CuInSTe (space group Cc, no. 9) | hybrid DFT (HSE06) | calculated max. energy gap near EF 1.116 eV | calculated occupied-unoccupied gap 1.116 eV
TlCoBiCl₆ (space group P312, no. 149) | hybrid DFT (HSE06) | calculated max. energy gap near EF 3.968 eV | calculated occupied-unoccupied gap 3.968 eV | highest spin moment of any atom 2.736 Bohr magnetons
In₂Ga₂PAs₃ (space group Pm, no. 6) | r2SCAN+D3(BJ)-ATM | calculated max. energy gap near EF 0.604 eV | calculated occupied-unoccupied gap 0.604 eV
orthorhombic CaTiO₃ (space group Pnma, no. 62), Co atom occupying a Ca lattice site, site fraction 1/8 | DFT (PBEsol) | calculated max. energy gap near EF 0.817 eV | calculated occupied-unoccupied gap 0.594 eV [experiment: undoped CaTiO3 (perovskite, Pnma): band gap = 3.56 eV]
In₄Al₃P₃As₄ (space group Cm, no. 8), Si atom occupying an Al lattice site (site 2 of 3), site fraction 1/9 | hybrid DFT (HSE06) (remark: doubtful) | calculated max. energy gap near EF 0.591 eV
HgZn₄Se₂Te₃ (space group Cm, no. 8), neutral H in an interstitial position, 30 atoms per supercell | hybrid DFT (HSE06) | calculated max. energy gap near EF 0.429 eV | calculated occupied-unoccupied gap 0.000 eV
Si7C2Ge5 (space group C2), Ga substituting for Si (site 4 of 4), 1 in 21 | DFT (LDA) | calculated max. energy gap near EF 0.359 eV | calculated occupied-unoccupied gap 0.000 eV
Mn₂GeBr₆ (space group C2/m, no. 12), S atom occupying a Br lattice site (next to 2 Ge and 1 Mn), site fraction 1/24 | DFT (LDA) | calculated max. energy gap near EF 1.095 eV | calculated occupied-unoccupied gap 0.030 eV
NaH₂S₂O₄ (space group C2, no. 5), Se atom occupying an O lattice site (site 3 of 4), doped with 6.25% selenium | AM05 | calculated max. energy gap near EF 3.175 eV | calculated occupied-unoccupied gap 3.175 eV
GeSi5N8 (space group I-4), neutral Si vacancy (site 1 of 2), 28-atom cell | hybrid DFT (HSE06) | calculated max. energy gap near EF 2.689 eV | calculated occupied-unoccupied gap 1.538 eV | net spin magnetization integrated over the cell 4 Bohr magnetons | highest spin moment of any atom 0.558 Bohr magnetons
ScBiFe₂O₆ (space group Amm2, no. 38), neutral Sc antisite on the Fe site, 30 atoms per supercell | DFT (PBEsol) (remark: not the ground state) | calculated max. energy gap near EF 0.648 eV | calculated occupied-unoccupied gap 0.648 eV
Li₂MnF₅ (space group P1̄, no. 2) | hybrid DFT (HSE06) | calculated max. energy gap near EF 4.364 eV | calculated occupied-unoccupied gap 4.364 eV | highest spin moment of any atom 3.455 Bohr magnetons
orthorhombic LaGaO₃ (space group Pnma, no. 62), Se atom occupying a Ga lattice site, site fraction 1/8 | hybrid DFT (HSE06) | calculated max. energy gap near EF 1.845 eV | calculated occupied-unoccupied gap 1.845 eV | net spin magnetization integrated over the cell 1 Bohr magnetons | highest spin moment of any atom 0.344 Bohr magnetons [experiment: undoped LaGaO3 (orthorhombic perovskite, Pnma): band gap = 4.4 eV]
BaO6Cl2 (space group Fdd2), N substituting for O (site 2 of 3), 1 in 24 | DFT (r2SCAN) | calculated max. energy gap near EF 3.783 eV | calculated occupied-unoccupied gap 1.692 eV
Ag₂ZnSnS₃Te (space group P1, no. 1), P atom occupying a Te lattice site, site fraction 1/4 | hybrid DFT (HSE06) (remark: doubtful: a hybrid seldom loses a moment, so this one has probably kept a false state from its start) | calculated max. energy gap near EF 0.708 eV | calculated occupied-unoccupied gap 0.000 eV | net spin magnetization integrated over the cell 0.000 Bohr magnetons | highest spin moment of any atom 0.006 Bohr magnetons
Zr3GeO8 (space group I-42m), Mn substituting for Zr (8-fold site), 1 in 6 | hybrid DFT (HSE06) (remark: doubtful) | calculated max. energy gap near EF 1.534 eV